Calculated properties

| crystal | system | functional | remark | Gibbs energy barrier at 25 °C (largest rise from the reactants or any minimum reached first) [kJ/mol] |
|---|---|---|---|---|
| the aqueous cleavage of the Si-N bond of Si(NH2)3-NH2 (a cluster model of silicon nitride) by H2PO4⁻ | 3 further explicit waters, etchant at 1 mol/L, a second alternative to the lowest path found, associative path | LC-ωPBE-D3(BJ)/SMD//B3LYP-D4 | this method missed its lab check; ωB97M-V's Si-N barriers are far below those from measured etch rates | 29.3 |